DFT results

| formula | space group | case | functional | remark | surface energy γ [J m⁻²] |
|---|---|---|---|---|---|
| Fe3 Ir8(100) surface | C2/m | 4.1 Å thick film | HISS | doubtful: it includes the strain energy of another functional's geometry | 3.14 |
| KTlCl2 | Fm-3m | (110) surface, 10.6 Å film | HSE06 | - | 0.15 |
| Ag1 Sc4 Zn5(110) surface | P4/mmm | 9.3 Å thick film | PBEsol | - | 1.32 |
| O4 Ti1 W1(001) surface | P2_1 | 5.1 Å thick film | WC | doubtful: it includes the strain energy of another functional's geometry | 1.69 |
| Pb1 Sn5 Te6(010) surface | C2/m | 6.7 Å thick film | PBEsol | - | 0.51 |
| Fe7 Mn1(100) surface | I4/mmm | 3.9 Å thick film | HISS | doubtful: it includes the strain energy of another functional's geometry | 1.88 |
| Fe4 P2 Sc1(001) surface | P4_2/mnm | 8.8 Å thick film | r2SCAN | doubtful | 1.91 |
| Cs2CdGeTe4 | I-42m | (100) surface, 13.5 Å film | PET-MAD-S 1.6 (machine-learned potential) | - | 0.19 |
| MnGe | P6/mmm | (10-10) surface, 15.9 Å film | HSE06 | doubtful: it includes the strain energy of another functional's geometry | 0.76 |
| Cu1 Fe1 O3(0001) surface | R-3 | 4.5 Å thick film | r2SCAN | not the ground state | 0.57 |
| Ir5 Ru1(110) surface | P4/mmm | 3.8 Å thick film | r2SCAN | - | 3.19 |
| BeCdSSe | P3m1 | (11-20) surface, 13.3 Å film | r2SCAN | - | -0.03 |